Simulation summary

Task: estimate the DFT-r2SCAN result for ReTcO4 [P2/c, monoclinic].
Answer: total magnetic moment per atom 0.00 μB per atom

Task: estimate the DFT-PBE result for CsFeNbO4 [I-4, tetragonal].
Answer: total magnetic moment per atom 0.57 μB per atom

Q: What does r²SCAN+rVV10 give for NaCu3I4 [P-43m, cubic]?
A: The total magnetic moment per atom is 0.00 μB per atom.

Q: What does DFT-HSE06 give for Ac2SnSe3 [P-4m2, tetragonal]?
A: The total magnetic moment per atom is 0.00 μB per atom.

Q: What does optB86b-vdW give for Ga2SnCl8 [C2/m, monoclinic]?
A: The total magnetic moment per atom is 0.00 μB per atom.

Task: estimate the DFT-r2SCAN result for Hf3Rh3Sb2As [Imm2, orthorhombic].
Answer: total magnetic moment per atom 0.00 μB per atom

Q: What does r²SCAN+D3 give for zirconium(II) iodide [C2/m, monoclinic]?
A: The total magnetic moment per atom is 0.00 μB per atom.

Q: What does r²SCAN+rVV10 give for Au2ReCl6 [C2/m, monoclinic]?
A: The total magnetic moment per atom is 0.00 μB per atom.